PBEsol gives intermetallic Ir$_2$Ga$_5$ (C2/c) a calculated bandgap of 0.00 eV.

PBEsol predicts that chrome carbide (Cr$_3$C$_2$) (P4/mbm) (remark: doubtful: the cell's symmetry or starting geometry may have kept it from a lower structure) has an average DOS within approximately ±0.2 eV of the Fermi level of 0.930 states/eV per atom.

rVV10 gives C$_9$H$_6$FNO$_3$Te (P$\bar{1}$) a lowest zone-center optical phonon frequency (negative if imaginary) of 40.09 1/cm.

r2SCAN gives BeMg$_3$S$_4$ (beryllium magnesium sulfide) (I$\bar{4}$2m) a crystal density of 2.149 g/cm3, an average nearest-neighbor distance of 2.259 Å, a unit-cell parameter a of 5.477 Å, a unit-cell parameter c of 10.83 Å and a ⟨d⟩ from the Mg site to its 4 NNs of 2.442 Å.